compound; space group; case; functional; result
TiCuSi (titanium copper silicide); Pnma; -; r²SCAN; "density 5.68 g/cm³; energy above competing phases -41 meV/atom; cohesive energy 4.98 eV/atom; states at Fermi level 0.56 per eV per atom"
InAlN₂ (indium aluminum nitride); Pna2₁; (110) surface plane; r²SCAN; surface energy 1.89 J/m2